DFT results

formula & space group & system & method & remark & result \\
\hline
LiCd & Fd$\bar{3}$m & - & DFT (LDA) & - & density of states within about 0.2 eV of the Fermi level 0.311 states/eV per atom; mean Fermi velocity 10.62 10⁵ m/s \\
NiH & - & (001) thin film, approximately 9 Å thick & DFT-PBE & doubtful & density of states within about 0.2 eV of the Fermi level 0.540 states/eV per atom \\
MgZr$_{3}$ & Pm$\bar{3}$m & - & PW91 & - & density of states within about 0.2 eV of the Fermi level 1.013 states/eV per atom \\
InAuNiSn & P3m1 & (11$\bar{2}$0) surface, 4.1 Å slab & DFT-PBEsol & doubtful: the k-mesh, or the interpolation on it, may be too coarse & density of states within about 0.2 eV of the Fermi level 0.534 states/eV per atom \\
ZrTiSe$_{4}$ & P2/m & 2D sheet, layer number N = 1 & r²SCAN+D3(BJ) & doubtful & density of states within about 0.2 eV of the Fermi level 0.112 states/eV per atom \\
Ta2NbN3 & P-62c & (10-10) surface, 9.1 Å film & DFT-r2SCAN & - & density of states within about 0.2 eV of the Fermi level 0.374 states/eV per atom \\
L12 MnNi3 & Pm-3m & (111) surface, 4.0 Å film & DFT (LDA) & - & density of states within about 0.2 eV of the Fermi level 1.354 states/eV per atom; spin polarisation near the Fermi level -36.55 %; largest spin moment on one atom 3.594 μB \\
AuSn2Sb2 & Aea2 & - & DFT-PBE & doubtful & density of states within about 0.2 eV of the Fermi level 0.475 states/eV per atom \\
Fe$_{2}$PtPd & I4/mmm & (100) surface, 7.6 Å slab & r²SCAN+rVV10 & - & density of states within about 0.2 eV of the Fermi level 0.759 states/eV per atom; spin polarisation near the Fermi level -66.74 %; largest spin moment on one atom 3.333 μB \\
TiSi & Cmmm & (100) surface, 7.2 Å film & DFT (LDA) & doubtful & density of states within about 0.2 eV of the Fermi level 0.709 states/eV per atom \\
B2 AuZn & Pm-3m & (110) surface, 9.0 Å film & DFT-PBEsol & - & density of states within about 0.2 eV of the Fermi level 0.252 states/eV per atom \\
WMoSi4 & C2/m & - & DFT-r2SCAN & - & density of states within about 0.2 eV of the Fermi level 0.070 states/eV per atom \\
MoNiSi & - & (110) thin film, ca. 10 Å thick, in the ordered crystal's own setting, outermost Mo sites occupied by Cr & DFT-PBE & - & density of states within about 0.2 eV of the Fermi level 1.022 states/eV per atom; spin polarisation near the Fermi level 42.51 %; largest spin moment on one atom 3.279 μB \\
WGeSi & Cmmm & (100) surface, 4.7 Å slab & DFT-PBE & - & density of states within about 0.2 eV of the Fermi level 0.692 states/eV per atom \\
Zr & - & (0001) film, about 13 Å thick, with Ti for the outermost Zr & DFT-PBE & - & density of states within about 0.2 eV of the Fermi level 1.321 states/eV per atom; spin polarisation near the Fermi level 5.42 %; largest spin moment on one atom 0.591 μB \\
CsAgF$_{3}$ & I4/mcm & - & DFT-PBEsol & - & density of states within about 0.2 eV of the Fermi level 0.219 states/eV per atom \\